Co (space group P6$_{3}$/mmc), random distribution of P on the Co sublattice, defect-to-lattice-site ratio 12.0:100, initial spin moments aligned parallel | r2SCAN on PBEsol geometries (remark: this functional tends to overestimate metals' moments) | site-averaged absolute magnetic moment: 1.44 μB | largest local magnetic moment magnitude: 1.90 μB
CoSi (space group P2$_{1}$3), random distribution of Co on the Si sublattice, 24% of Si sites or 12.0 defects per 100 total sites, initial magnetic moments parallel | r2SCAN on PBEsol geometries (remark: this functional tends to overestimate metals' moments) | site-averaged absolute magnetic moment: 0.64 μB | largest local magnetic moment magnitude: 1.99 μB